First-principles data

PtNiAl₂ (Cm, monoclinic) / r²SCAN / electron-phonon coupling parameter: 0.242 / mean free path of electrons at 300 K: 19.24 nm
CuAl3 (Pm-3n) / r²SCAN / electron-phonon coupling parameter: 0.812 / mean free path of electrons at 300 K: 6.222 nm
HfCu₄Au (F-43m, cubic), constrained to the HfNi₄Au lattice / r²SCAN / electron-phonon coupling parameter: 0.442 / mean free path of electrons at 300 K: 4.884 nm
Mg3Ca (Fm-3m) / r²SCAN / electron-phonon coupling parameter: 0.279 / mean free path of electrons at 300 K: 13.03 nm
ScTaB2 (Amm2) / r²SCAN / electron-phonon coupling parameter: 0.385 / mean free path of electrons at 300 K: 6.109 nm
IrNi (Pmmn, orthorhombic), constrained to the IrRh lattice / PBEsol / electron-phonon coupling parameter: 0.350 / mean free path of electrons at 300 K: 4.179 nm
W (Im-3m) / r²SCAN / electron-phonon coupling parameter: 0.254 / mean free path of electrons at 300 K: 19.50 nm [expt.: electron–phonon coupling constant = 0.28 (empirical, from tunnelling, Tc and specific heat)]
TaNb₂WP₄ (Pmm2, orthorhombic) / r²SCAN / electron-phonon coupling parameter: 0.326 / mean free path of electrons at 300 K: 5.604 nm